Calculated properties

crystal & case & theory & smallest-magnitude principal value of the ¹³C hyperfine tensor [MHz] & ¹³C hyperfine principal value A$_{2}$ (intermediate in magnitude) [MHz] & A(¹³C) principal value (largest in magnitude) [MHz] & core contribution to A$_{iso}$(¹³C) [MHz] \\
\hline
4H-SiC & iron in an interstitial position, 4H polytype, charge +1, spin 3/2, about C3v symmetry, nucleus: C with 4 Si at 1.86 to 2.01 Å and 1 Fe at 2.09 Å, 2.09 Å from the atom with the most spin, mean of 3 alike & HSE06 & 2.03 & 4.50 & 7.48 & -0.96 \\